DFT results

| Compound | Theory | Remark | Result |
|---|---|---|---|
| a single Co adatom on V(110) | transition-state theory on RPBE with PBEsol's prefactor | the same calculation in r2SCAN+rVV10 missed its lab check on barriers; functionals disagree on its spin; the slab's magnetism may be an artefact | adatom hop rate per path along the easy diffusion direction at 25 °C 4.6e+06 s⁻¹; adatom hop rate per path along the easy diffusion direction at 100 °C 6.4e+07 s⁻¹; adatom hop rate per path along the easy diffusion direction at 250 °C 1.3e+09 s⁻¹; adatom hop rate per path along the easy diffusion direction at 400 °C 6.8e+09 s⁻¹ |
| one Mn adatom on strained Ru(0001) (ε_xx = ε_yy = +1.5%) | transition-state theory on r²SCAN+rVV10 | not checked against measurements | adatom hop rate per path along the easy diffusion direction at 25 °C 2.3e+09 s⁻¹; adatom hop rate per path along the easy diffusion direction at 100 °C 9.3e+09 s⁻¹; adatom hop rate per path along the easy diffusion direction at 250 °C 4.5e+10 s⁻¹; adatom hop rate per path along the easy diffusion direction at 400 °C 1.1e+11 s⁻¹ |
| Au single adatom on one-layer MoS2, 3% biaxial stretch | transition-state theory on r²SCAN+rVV10 | this method missed its lab check on barriers; the prefactor is assumed, and may be tenfold off; only a scale, as the barrier is under 3 kT | adatom hop rate per path along the easy diffusion direction at 25 °C 5.8e+11 s⁻¹; adatom hop rate per path along the easy diffusion direction at 100 °C 1.2e+12 s⁻¹; adatom hop rate per path along the easy diffusion direction at 250 °C 2.8e+12 s⁻¹; adatom hop rate per path along the easy diffusion direction at 400 °C 4.9e+12 s⁻¹ |
| Ge adatom on Cu(110) | transition-state theory on r²SCAN+rVV10 | this method missed its lab check on barriers | adatom hop rate per path along the easy diffusion direction at 25 °C 1.3e+07 s⁻¹; adatom hop rate per path along the easy diffusion direction at 100 °C 1.5e+08 s⁻¹; adatom hop rate per path along the easy diffusion direction at 250 °C 2.4e+09 s⁻¹; adatom hop rate per path along the easy diffusion direction at 400 °C 1.1e+10 s⁻¹ |
| adsorbed Cu monomer on compressively strained Pt(111) (3%, biaxial) | transition-state theory on r²SCAN+rVV10 | not checked against measurements; the program warned about an electronic state | adatom hop rate per path along the easy diffusion direction at 25 °C 5e+09 s⁻¹; adatom hop rate per path along the easy diffusion direction at 100 °C 1.7e+10 s⁻¹; adatom hop rate per path along the easy diffusion direction at 250 °C 7.2e+10 s⁻¹ |
| single Co adatom on clean TaC(100) | transition-state theory on RPBE with r²SCAN+rVV10's prefactor | the same calculation in r2SCAN+rVV10 missed its lab check on barriers; functionals disagree on its spin; only a scale, as the barrier is under 3 kT | adatom hop rate per path along the easy diffusion direction at 250 °C 4.6e+10 s⁻¹; adatom hop rate per path along the easy diffusion direction at 400 °C 9e+10 s⁻¹ |
| a single Ni adatom on monolayer WS2 under 3% of biaxial tension | transition-state theory on PBEsol with r²SCAN+rVV10's prefactor | the same calculation in r2SCAN+rVV10 missed its lab check on barriers | adatom hop rate per path along the easy diffusion direction at 25 °C 0.0068 s⁻¹; adatom hop rate per path along the easy diffusion direction at 100 °C 6.6 s⁻¹; adatom hop rate per path along the easy diffusion direction at 250 °C 17000 s⁻¹; adatom hop rate per path along the easy diffusion direction at 400 °C 1.3e+06 s⁻¹ |
| one Ni adatom on strained Rh(111) (ε_xx = ε_yy = +1.5%) | transition-state theory on r²SCAN+rVV10 with PBEsol's prefactor | not checked against measurements; the slab's magnetism may be an artefact | adatom hop rate per path along the easy diffusion direction at 25 °C 8.4e+08 s⁻¹; adatom hop rate per path along the easy diffusion direction at 100 °C 4.3e+09 s⁻¹; adatom hop rate per path along the easy diffusion direction at 250 °C 2.7e+10 s⁻¹; adatom hop rate per path along the easy diffusion direction at 400 °C 7.6e+10 s⁻¹ |